Simulation summary

Compound  Case  Functional  Remark  Bader atomic charge q(C) in the electronic ground state [e]  Bader atomic charge q(C) in the core-hole final state, hole charge counted [e]  Bader electrons gained by the adsorbate upon core-hole creation (overestimates the charge transfer)  max–min spread in initial-state C 1s chemical shifts among like atoms [eV]
amorphous SiO2 with 4.1 Si-CH3 per nm²  C atom (in C5H2F6O2; bonded to 3 F and C; one of 2 alike) of reacted hexafluoroacetylacetone (enol) (turned into C6H5F6O2 (with CH3 from the slab, on Si)), coverage 0.69 per nm²  r2SCAN on r2SCAN+rVV10 geometries  one small patch, and a learned potential made the glass; other products may be lower  1.85  0.84  0.11  0.21